According to r2SCAN+rVV10, NaLuTe2 in R-3m, #166 has a net spin moment of 0.00 Bohr magnetons per atom. According to r2SCAN, ordered Zr0.5Ti0.5S2 in P2/m, #10 has a net spin moment of 0.00 Bohr magnetons per atom. According to r2SCAN, Li3CuZn5 in P-3m1 has a net spin moment of 0.00 Bohr magnetons per atom. At the r2SCAN+rVV10 level, TiSn2O4 in P42/mbc shows a net spin moment of 0.00 Bohr magnetons per atom.